| Formula | Space group | System | Theory | Remark | Calculated energy band gap [eV] |
|---|---|---|---|---|---|
| intermetallic V3Mo2Cr4 | P-3m1, trigonal | - | HSE | - | 0.00 |
| strontium iron ruthenium oxide Sr2FeRuO6 | Fm-3m, cubic | - | LDA+SOC | - | 0.00 |
| Ag2TeI4 | I4/m, tetragonal | (100)-oriented surface, film 12.0 angstroms in thickness | LDA | - | 0.89 |
| Ga2Al3Sb4P | Cm, monoclinic | - | GGA-PBEsol | - | 0.46 |
| Hf3CSb | Cmcm, orthorhombic | - | HSE | - | 0.00 |
| AgCd2AlSe4 | I-42m | (100) surface, 9.0 Å film | r2SCAN+D3(BJ)-ATM | - | 1.40 |
| rubidium tungsten chloride RbWCl6 | R-3m, rhombohedral | - | HSE | doubtful: a missing or small moment may come from starting with too little spin, or none | 0.00 |
| manganese molybdenum phosphide MnMoP2 | P63/mmc, hexagonal | (11-20)-oriented surface, film 4.8 angstroms in thickness | HSE | - | 0.00 |
| WV2O6 | P42/mnm | (001) surface, 17.2 Å film | BEEF-vdW | - | 0.00 |
| SrHN | I4mm | (100) surface, 9.4 Å film | HSE12 | - | 1.40 |
| TiAg | - | (101) film, about 14 Å thick, with Au for the outermost Ag | r2SCAN-L | - | 0.00 |
| calcium bismuth oxide CaBi2O4 | C2/m, monoclinic | (010)-oriented surface, film 8.8 angstroms in thickness | HSE | - | 3.20 |
| intermetallic Mg2AuSn | P4/mmm, tetragonal | (110)-oriented surface, film 6.9 angstroms in thickness | GGA-PBEsol | - | 0.00 |
| gold copper germanide Au4Cu4Ge | I4/mmm, tetragonal | (001)-oriented surface, film 3.8 angstroms in thickness | r2SCAN+SOC | - | 0.00 |
| intermetallic HfPd4Al3 | R-3m, rhombohedral | (11-20)-oriented surface, film 6.6 angstroms in thickness | GGA-PBEsol | - | 0.00 |
| In2Ga3As3Sb2 | Imm2, orthorhombic | (100)-oriented surface, film 4.2 angstroms in thickness | HSE | - | 1.89 |
| magnesium tin telluride MgSn4Te5 | R-3m, rhombohedral | (11-20)-oriented surface, film 6.6 angstroms in thickness | HSE | - | 0.28 |
| InAl4As3Sb2 | Imm2, orthorhombic | (010)-oriented surface, film 8.4 angstroms in thickness | HSE | - | 1.40 |
| Hf3PAs | Cmcm | - | HSE | - | 0.00 |
| Ca3Au4Ge2 | C2/m | - | HSE | - | 0.00 |
| intermetallic Fe3Co2Ni2 | R3m, rhombohedral | (11-20)-oriented surface, film 4.9 angstroms in thickness | r²SCAN | - | 0.00 |
| hafnium titanium telluride HfTiTe2 | P-62m, hexagonal | - | HSE | - | 0.00 |
| intermetallic Ag2In2Sn | P4/mbm, tetragonal | - | GGA-PBEsol | - | 0.00 |
| intermetallic Zr6PdIn | I4/mmm, tetragonal | (100)-oriented surface, film 6.6 angstroms in thickness | HSE | - | 0.00 |
| hafnium antimonide Hf2Sb | I4/mmm, tetragonal | (001)-oriented surface, film 14.2 angstroms in thickness | HSEsol | - | 0.00 |
| GaAlS3 | Cmc21 | - | PBEsol+D3 | - | 2.52 |
| intermetallic CoNiCu4 | Cm, monoclinic | (010)-oriented surface, film 4.9 angstroms in thickness | HSE | - | 0.00 |
| TiRuRhAl | F-43m | (110) surface, 8.5 Å film | HSE | - | 0.00 |
| magnesium zinc tungsten nitride MgZn3W4N8 | C2/m, monoclinic | - | r²SCAN | - | 0.60 |
| zirconium tantalum sulfide Zr3TaS8 | R-3m, rhombohedral | ultrathin sheet, 2L | HSE12 | - | 0.00 |
| barium tin oxide BaSn2O3 | C2/c, monoclinic | - | HISS+SOC | - | 1.94 |
| MgPb2SSe2 | P3m1 | (11-20) surface, 6.1 Å film | HSE | - | 1.43 |